DFT results

* amorphous indium gallium zinc oxide with an atomic ratio of In:Ga:Zn = 3:1:2, O atom (bonded to 3 In and 1 Zn; 2.94 Å from the defect) at interstitial H (charge +1; as a hydroxyl; nearest metals In at 2.4 Å, In at 2.6 Å, In at 2.8 Å, In at 2.9 Å and In at 3.4 Å): r²SCAN (remark: not checked against measurements; a learned potential made the glass; without the cell's charged background, about 0.2 eV higher per unit of positive charge; with the core hole its sign may differ) initial-state O 1s binding-energy shift (relative to its element's mean in the defect-free film) 0.20 eV, initial-state O 1s binding-energy shift (relative to the same atom without the defect) -0.06 eV
* InGaZnO₄ (amorphous, quench rate = 3 K/ps), O atom (bonded to 1 In, 2 Ga and 1 Zn; 3.35 Å from the defect) at interstitial H (charge +1; as a hydroxyl; nearest metals Ga at 2.3 Å, In at 2.5 Å, In at 2.8 Å, In at 3.1 Å and Zn at 3.2 Å): r²SCAN (remark: not checked against measurements; a learned potential made the glass; without the cell's charged background, about 0.2 eV higher per unit of positive charge; with the core hole its sign may differ) initial-state O 1s binding-energy shift (relative to its element's mean in the defect-free film) 0.89 eV, initial-state O 1s binding-energy shift (relative to the same atom without the defect) 0.12 eV
* amorphous indium gallium zinc oxide with an atomic ratio of In:Ga:Zn = 10:1:1, O atom (bonded to 3 In; 3.89 Å from the defect) at interstitial H (charge -1; as a hydroxyl; nearest metals Zn at 2.5 Å, In at 2.6 Å, In at 2.7 Å, In at 3.4 Å and In at 3.6 Å): r²SCAN (remark: not checked against measurements; a learned potential made the glass; it may ionize in a larger cell; metals trap two of the electrons, and in HSE06 such forms are almost never as stable as charge +1; includes a lasting rearrangement of the glass; without the cell's charged background, about 0.2 eV higher per unit of positive charge; with the core hole its sign may differ) initial-state O 1s binding-energy shift (relative to its element's mean in the defect-free film) -0.45 eV, initial-state O 1s binding-energy shift (relative to the same atom without the defect) -0.01 eV
* amorphous indium gallium zinc oxide with an atomic ratio of In:Ga:Zn = 1:2:1, O atom (bonded to 1 In and 3 Ga; to 1 In and 2 Ga without the defect; 2.47 Å from the defect) at interstitial H (charge -1; as H on metal; nearest metals Zn at 1.7 Å, Ga at 1.9 Å, Zn at 2.6 Å, Ga at 2.9 Å and In at 3.0 Å): r²SCAN (remark: not checked against measurements; a learned potential made the glass; usually not the lowest form at this charge; includes a lasting rearrangement of the glass; without the cell's charged background, about 0.2 eV higher per unit of positive charge; with the core hole its sign may differ) initial-state O 1s binding-energy shift (relative to its element's mean in the defect-free film) -0.44 eV, initial-state O 1s binding-energy shift (relative to the same atom without the defect) -0.02 eV
* In-Zn-O in the amorphous phase (In:Zn at. ratio 1:3), O atom (bonded to 3 In and 1 Zn; 2.41 Å from the defect) at an O vacancy holding two H (charge +2; as one H on metal and a hydroxyl; the missing O was bonded to 1 In and 3 Zn; nearest metals Zn at 2.0 Å, Zn at 2.3 Å, Zn at 2.4 Å, In at 2.4 Å and Zn at 3.2 Å): r²SCAN (remark: not checked against measurements; a learned potential made the glass; without the cell's charged background, about 0.2 eV higher per unit of positive charge; with the core hole its sign may differ) initial-state O 1s binding-energy shift (relative to its element's mean in the defect-free film) -0.14 eV, initial-state O 1s binding-energy shift (relative to the same atom without the defect) 0.18 eV
* amorphous In-Ga-Zn oxide (In:Ga:Zn = 1:3:2), O atom (bonded to 1 In, 2 Ga and 1 Zn; to 1 In and 2 Ga without the defect; 3.83 Å from the defect) at an O vacancy (charge +2; the missing O was bonded to 1 In, 1 Ga and 1 Zn; nearest metals In at 2.4 Å, Zn at 2.4 Å, Ga at 3.2 Å, Ga at 3.3 Å and In at 3.4 Å): r²SCAN (remark: not checked against measurements; a learned potential made the glass; includes a lasting rearrangement of the glass; without the cell's charged background, about 0.2 eV higher per unit of positive charge; with the core hole its sign may differ) initial-state O 1s binding-energy shift (relative to its element's mean in the defect-free film) 0.28 eV, initial-state O 1s binding-energy shift (relative to the same atom without the defect) 0.61 eV
* amorphous indium gallium zinc oxide with an atomic ratio of In:Ga:Zn = 2:2:1, O atom (bonded to 3 Ga; 3.77 Å from the defect) at interstitial H (charge -1; as H on metal; nearest metals Zn at 1.6 Å, In at 1.9 Å, In at 3.0 Å, Zn at 3.3 Å and Zn at 3.3 Å): r²SCAN (remark: not checked against measurements; a learned potential made the glass; usually not the lowest form at this charge; includes a lasting rearrangement of the glass; without the cell's charged background, about 0.2 eV higher per unit of positive charge; with the core hole its sign may differ) initial-state O 1s binding-energy shift (relative to its element's mean in the defect-free film) 0.70 eV, initial-state O 1s binding-energy shift (relative to the same atom without the defect) 0.15 eV
* amorphous In-Ga oxide (In:Ga = 1:2), O atom (bonded to 1 In and 2 Ga; 2.93 Å from the defect) at interstitial H (charge -1; as H on metal; nearest metals In at 1.8 Å, Ga at 1.9 Å, Ga at 3.2 Å, In at 3.3 Å and Ga at 3.7 Å): r²SCAN (remark: not checked against measurements; a learned potential made the glass; usually not the lowest form at this charge; without the cell's charged background, about 0.2 eV higher per unit of positive charge; with the core hole its sign may differ) initial-state O 1s binding-energy shift (relative to its element's mean in the defect-free film) -0.29 eV, initial-state O 1s binding-energy shift (relative to the same atom without the defect) 0.10 eV
* amorphous In-Zn oxide (In:Zn = 1:5), O atom (bonded to 1 In and 4 Zn; 3.38 Å from the defect) at an O vacancy (charge +2; the missing O was bonded to 4 Zn; nearest metals Zn at 1.9 Å, Zn at 2.0 Å, Zn at 2.1 Å, Zn at 2.5 Å and Zn at 2.9 Å): r²SCAN (remark: not checked against measurements; a learned potential made the glass; without the cell's charged background, about 0.2 eV higher per unit of positive charge; with the core hole its sign may differ) initial-state O 1s binding-energy shift (relative to its element's mean in the defect-free film) 0.23 eV, initial-state O 1s binding-energy shift (relative to the same atom without the defect) 0.17 eV
* amorphous indium gallium zinc oxide with an atomic ratio of In:Ga:Zn = 2:1:1, O atom (bonded to 2 In, 1 Ga and 1 Zn; 3.82 Å from the defect) at an O vacancy holding two H (charge 0; as two H on metals; the missing O was bonded to 4 In; nearest metals In at 1.9 Å, In at 2.4 Å, In at 2.6 Å, In at 3.5 Å and In at 3.6 Å): r²SCAN (remark: not checked against measurements; a learned potential made the glass; includes a lasting rearrangement of the glass; with the core hole its sign may differ) initial-state O 1s binding-energy shift (relative to its element's mean in the defect-free film) -0.03 eV, initial-state O 1s binding-energy shift (relative to the same atom without the defect) 0.01 eV
* amorphous indium gallium zinc oxide with an atomic ratio of In:Ga:Zn = 4:2:3, O atom (bonded to 2 In and 1 Ga; 3.80 Å from the defect) at an O vacancy (charge 0; the missing O was bonded to 3 In and 1 Zn; nearest metals In at 1.7 Å, In at 2.1 Å, Zn at 2.4 Å, In at 2.7 Å and Zn at 3.1 Å): r²SCAN (remark: not checked against measurements; a learned potential made the glass; it may ionize in a larger cell; with the core hole its sign may differ) initial-state O 1s binding-energy shift (relative to its element's mean in the defect-free film) 0.18 eV, initial-state O 1s binding-energy shift (relative to the same atom without the defect) -0.11 eV
* amorphous indium gallium zinc oxide with an atomic ratio of In:Ga:Zn = 2:1:3, O atom (bonded to 1 In and 3 Zn; 3.30 Å from the defect) at an O vacancy holding one H (charge +1; as H on metal; the missing O was bonded to 1 In and 2 Zn; nearest metals Zn at 2.0 Å, Zn at 2.2 Å, In at 2.5 Å, Zn at 3.0 Å and In at 3.1 Å): r²SCAN (remark: not checked against measurements; a learned potential made the glass; without the cell's charged background, about 0.2 eV higher per unit of positive charge; with the core hole its sign may differ) initial-state O 1s binding-energy shift (relative to its element's mean in the defect-free film) 0.04 eV, initial-state O 1s binding-energy shift (relative to the same atom without the defect) 0.06 eV